Crystal, Space group, Method, Remark, Energy of formation [eV per atom]
AgAs2CuSr2, P-6m2, r2SCAN, -, -0.9
MgS3SeZn3, R3m, r2SCAN, -, -1.1
Cu2Se3Ti, C2/m, PET-OMat-S (machine-learned potential), -, -0.6
Pb2SSe, C2/m, r2SCAN, -, -0.7
Pb5SnTe6, P-31m, LDA, doubtful: it includes the strain energy of another functional's geometry, -0.3
KNaSe, F-43m, HSE06, -, -1.1
AlB8Hf2Ta, P6/mmm, MS2, doubtful: it includes the strain energy of another functional's geometry, -0.6
Cd3Sb8Zn, P1, PET-OMat-S (machine-learned potential), -, 0.0
As4Li4Mg3Zn, P-43m, PBEsol, -, -0.7
MoVW2, F-43m, WC, -, -0.1
AgAuPd2Sc2, Amm2, WC, -, -0.7
Mg2SiTe4, I-42m, rev-vdW-DF2, doubtful: it includes the strain energy of another functional's geometry, -0.5
Au2S2Se2SiZn, C2, r2SCAN+SOC, -, -0.4
CaAuZn2Sn, I4mm, rMS-RPBEl, -, -0.4
Rb4SSe, R-3m, PET-OMAD-S+D3(BJ) (machine-learned potential), -, -1.1
CdF2H2O2Sr, Pm, SevenNet-0 (machine-learned potential), -, -2.1